First-principles data

Within HSE, Ga2AlPTe3 (space group Cm) is found to have a volume of 27.8 Å³/atom.

Within r2SCANh, cubic Mg-Zr-Ir-In compound MgZrIrIn (space group F-43m) is found to have a calculated smallest direct gap of 2.014 eV.

Within PET-OMAD-S (machine-learned potential), Al7As2Sb5 (space group R3m) (+2% uniaxial strain along [11-20]) is found to have a volume of 27.5 Å³/atom.

orthorhombic Sn3Si2C3 (space group Fmm2) was studied in PET-MAD-S 1.6 (machine-learned potential), where its lowest optical phonon at the zone centre (negative if imaginary) equals -144.3 cm⁻¹.

tetragonal Al4PN2Sb (space group P-4m2) was studied in MACE-MPA-0 (machine-learned potential), where its lowest optical phonon at the zone centre (negative if imaginary) equals 81.16 cm⁻¹.

Within HISS, trigonal francium rubidium silver telluride FrRbAg2Te2 (space group P-3m1) ([11-20]–[1-100] shear strain: +2.25%) is found to have a calculated band gap of 1.48 eV.

rhombohedral La-Pt-Al compound LaPt2Al (space group R-3m) was studied in HSE12s, where its density of states within about 0.2 eV of the Fermi level equals 0.444 states/eV per atom and its mean Fermi velocity equals 6.354 10⁵ m/s.

monoclinic Au2Te2S (space group C2/m) was studied in GGA-PBEsol, where its lowest optical phonon at the zone centre (negative if imaginary) equals 16.65 cm⁻¹.

trigonal Ti2S2SeTe (space group P3m1) was studied in rVV10, where its energy of formation equals -1.14 eV/atom.

Within GGA-PBEsol, Cs2NaAsBr5Cl (space group I4mm) (remark: doubtful) is found to have a hole mass (harmonic mean over directions) of 1.756 m_e.

Within PET-MAD-S 1.6 (machine-learned potential), Sr3MgN (space group Pm-3m) is found to have a longitudinal speed of sound in a polycrystal of 4.476 km/s, a transverse speed of sound in a polycrystal of 2.626 km/s and an elastic Debye temperature of 277.7 K.

Within HSE12, YSc2InN (space group P4/mmm) (+1.5% uniaxial strain along [110]) (remark: without LO-TO splitting) is found to have a top optical phonon of 485 cm-1.

chalcopyrite CuInTe2 was studied in DFT-LDA, where its energy of formation equals -0.24 eV/atom. In experiments on it, the formation enthalpy is -107.1 kJ/mol.

Cd8S6SeTe (space group R3m) was studied in r2SCAN50, where its calculated band gap equals 2.81 eV.

orthorhombic Mn2OSe (space group Fdd2) was studied in r2SCAN50, where its calculated band gap equals 5.05 eV.

Within HISS, VFe4AlSi2 (space group R-3m) (-0.75% biaxial strain in the (10-10) plane) is found to have a calculated band gap of 1.72 eV.